{"formula": "HfO₂–Al₂O₃ glass (71.8 mol% HfO₂, 28.2 mol% Al₂O₃)", "xc": "DFT-r2SCAN", "remark": "a learned potential made the glass", "static relative permittivity": 15.4}
{"formula": "amorphous Si67Y24B9 oxynitride with 20% N", "xc": "r2SCAN with HSE06's shift", "remark": "a learned potential made the glass", "calculated Tauc gap energy ET [eV]": 5.17, "refractive index at a wavelength of 633 nm": 1.726}
{"formula": "In₂O₃–Al₂O₃–ZnO glass (47.4 mol% In₂O₃, 25 mol% Al₂O₃, 27.6 mol% ZnO)", "xc": "DFT-r2SCAN", "remark": "a learned potential made the glass", "static relative permittivity": 13.0}
{"formula": "amorphous As39Sb17In13Te31", "xc": "DFT-r2SCAN", "remark": "a learned potential made the glass", "static relative permittivity": 28.8}
{"formula": "amorphous Sn68In18W8Zn6 oxide", "xc": "r2SCAN with HSE06's shift", "remark": "a learned potential made the glass", "calculated Tauc gap energy ET [eV]": 2.70, "refractive index at a wavelength of 633 nm": 2.086}
{"formula": "Si₀.₄₅Al₀.₃₈Ba₀.₁₇O₁.₁₁N₀.₃₅ glass", "xc": "r2SCAN with HSE06's shift", "remark": "a learned potential made the glass", "calculated Tauc gap energy ET [eV]": 5.17, "refractive index at a wavelength of 633 nm": 1.717}
{"formula": "SiO₀.₃₈N₁.₀₈ glass", "xc": "DFT-r2SCAN", "remark": "a learned potential made the glass", "static relative permittivity": 7.37}
{"formula": "Ta₂O₅–HfO₂–Sc₂O₃–La₂O₃ glass (35.2 mol% Ta₂O₅, 43.8 mol% HfO₂, 16.4 mol% Sc₂O₃, 4.7 mol% La₂O₃)", "xc": "r2SCAN+rVV10", "remark": "a learned potential made the glass", "mass per unit volume [g cm⁻³]": 7.636, "Young's modulus (Y) [GPa]": 109, "cation coordination number (mean)": 6.18, "bond length (mean) [Å]": 2.084, "formation energy per atom (E_form) [eV per atom]": -3.41}
{"formula": "Hf₀.₅₆La₀.₂₇Si₀.₁₇O₁.₀₅N₀.₅₄ glass", "xc": "DFT-r2SCAN", "remark": "a learned potential made the glass", "static relative permittivity": 21.2}
{"formula": "Sn₁₁Ge₆Sb₆Te₇₇ glass (at.%)", "xc": "r2SCAN with HSE06's shift", "remark": "a learned potential made the glass; this method failed a lab check: Tauc gap, between like materials", "calculated Tauc gap energy ET [eV]": 0.238}
{"formula": "Si₀.₉₅Al₀.₀₅O₀.₂₄N₁.₁₆ glass", "xc": "r2SCAN+rVV10", "remark": "a learned potential made the glass", "mass per unit volume [g cm⁻³]": 3.010, "Young's modulus (Y) [GPa]": 240, "cation coordination number (mean)": 4.03, "bond length (mean) [Å]": 1.734, "formation energy per atom (E_form) [eV per atom]": -1.35}
{"formula": "SiO₂–Al₂O₃ glass (84.4 mol% SiO₂, 15.6 mol% Al₂O₃)", "xc": "r2SCAN+rVV10", "remark": "a learned potential made the glass", "mass per unit volume [g cm⁻³]": 2.392, "Young's modulus (Y) [GPa]": 75.9, "cation coordination number (mean)": 4.02, "bond length (mean) [Å]": 1.658, "formation energy per atom (E_form) [eV per atom]": -3.00}
{"formula": "Ge₂₇Te₄₀S₃₃ glass (at.%)", "xc": "DFT-r2SCAN", "remark": "a learned potential made the glass", "static relative permittivity": 14.4}
{"formula": "SiO₂–CaO–ZrO₂–B₂O₃ glass (57.3 mol% SiO₂, 20.8 mol% CaO, 17.7 mol% ZrO₂, 4.2 mol% B₂O₃)", "xc": "DFT-r2SCAN", "remark": "a learned potential made the glass", "static relative permittivity": 7.56}
{"formula": "amorphous Si oxynitride with 56% N", "xc": "r2SCAN with HSE06's shift", "remark": "a learned potential made the glass", "calculated Tauc gap energy ET [eV]": 4.83, "refractive index at a wavelength of 633 nm": 1.821}
{"formula": "Ge₄₇Te₂₉Se₁₅S₉ glass (at.%)", "xc": "DFT-r2SCAN", "remark": "a learned potential made the glass", "static relative permittivity": 21.3}